Computed values

r2SCAN+rVV10 predicts that Ga2Cs2As2O in C2/m has an avg. on-site spring constant k of Cs of 39 N/m, an avg. on-site spring constant k of Ga of 169 N/m, an avg. on-site spring constant k of As of 122 N/m and an avg. on-site spring constant k of O of 147 N/m.
r2SCAN+U predicts that SrCoF5 in C2/c has an avg. on-site spring constant k of Sr of 134 N/m, an avg. on-site spring constant k of Co of 364 N/m and an avg. on-site spring constant k of F of 112 N/m.
r2SCAN+rVV10 gives Ga2S3 (gallium(III) sulfide) in Cmc21 an avg. on-site spring constant k of Ga of 153 N/m and an avg. on-site spring constant k of S of 147 N/m.
r2SCAN predicts that diamond (carbon) has an avg. on-site spring constant k of C of 740 N/m.
r2SCAN gives CuBeGaSe3 in Cm an avg. on-site spring constant k of Cu of 70 N/m, an avg. on-site spring constant k of Be of 108 N/m, an avg. on-site spring constant k of Ga of 159 N/m and an avg. on-site spring constant k of Se of 154 N/m.
r2SCAN predicts that SbBO4 in I41/amd has an avg. on-site spring constant k of Sb of 488 N/m, an avg. on-site spring constant k of B of 428 N/m and an avg. on-site spring constant k of O of 340 N/m.
r2SCAN+U gives NiGeTeO6 in P-31c an avg. on-site spring constant k of Ni of 133 N/m, an avg. on-site spring constant k of Ge of 449 N/m, an avg. on-site spring constant k of Te of 780 N/m and an avg. on-site spring constant k of O of 269 N/m.
r2SCAN predicts that YScO3 (yttrium scandate) in P63cm has an avg. on-site spring constant k of Y of 227 N/m, an avg. on-site spring constant k of Sc of 285 N/m and an avg. on-site spring constant k of O of 179 N/m.